Calculated properties

interstitial H near the interface of HfO2 on GaAs(110), 1.9 Å into the GaAs from interface 2, the lower (110) face of GaAs against HfO2, bonded to 1 As + 1 Ga at charge +1, bonded to 1 Ga at charge -1 / TASK (remark: one site in one model; one charge is only metastable; includes a wider rearrangement of the stack; not converged with the cell's size; the same calculation in HSE06 missed its lab check) / ε(0/-1) − E$_{VBM}$, GaAs -0.17 eV
interstitial H near the Al$_2$O$_3$–GaAs(001) interface (As-terminated GaAs), 7.3 Å into the GaAs from interface 2, the lower As-terminated (001) face of GaAs against Al2O3, bonded to 1 As + 1 Ga at charge +1, bonded to 1 Ga at charge -1 / DFT (r2SCAN) (remark: one site in one model; a metastable level in HSE06; its depth differs with its charge; the same calculation in HSE06 missed its lab check) / ε(0/-1) − E$_{VBM}$, GaAs 0.44 eV
V_As near the interface of coherently strained Al$_{0.25}$Ga$_{0.75}$As on GaAs(001), depth 9.2 Å in GaAs from interface 1, 4 Ga nearest neighbours / HISS (remark: one site in one model; the same calculation in HSE06 missed its lab check) / ε(+3/+1) − E$_{VBM}$, GaAs 0.17 eV / ε(+1/-1) − E$_{VBM}$, GaAs 0.96 eV